DFT results

KBiTi$_{2}$O$_{6}$ (#225) / DFT (LDA) / CBM effective mass: 0.28 mₑ
PtSe$_{2}$, free-standing 2D crystal, +1.2% in-plane uniaxial strain perpendicular to the shortest lattice vector / GLLB-SC (remark: doubtful) / CBM effective mass: 0.31 mₑ
ordered Sn$_{0.5}$Si$_{0.5}$S$_{2}$ (#5) / DFT (LDA) / CBM effective mass: 0.58 mₑ
MgZn2O3 (Cmc21), +1.5% biaxial strain in the (001) plane / PBE+D3(BJ) / CBM effective mass: 0.23 mₑ
Hf2PdPtGeSi (Pmm2) / DFT (PBE) / CBM effective mass: 0.72 mₑ
ordered HfSn$_{0.5}$Si$_{0.5}$O$_{4}$ (#119) / LAK / CBM effective mass: 0.58 mₑ
ordered In$_{0.625}$Ga$_{0.375}$S (#156) / r²SCAN+D3(BJ) / CBM effective mass: 0.22 mₑ
SnWO$_{5}$ (#6), (001) biaxial strain, ε = +1.6% / DFT (PBE) (remark: doubtful) / CBM effective mass: 0.58 mₑ
ScAlO$_{3}$ (#155), +2.4% uniaxial strain parallel to [0001] / optB88-vdW / CBM effective mass: 1.77 mₑ
BiScSTe$_{2}$ (#160) / PBE+D3(BJ) (remark: doubtful: the gap is so narrow that the bands may be inverted) / CBM effective mass: 0.65 mₑ
Bi$_{2}$Sc$_{4}$SeTe$_{8}$ (#8) / r²SCAN+D3(BJ) (remark: doubtful) / CBM effective mass: 0.60 mₑ
RbLuAsI (R3m), at 4 GPa / DFT (r2SCAN) / CBM effective mass: 0.64 mₑ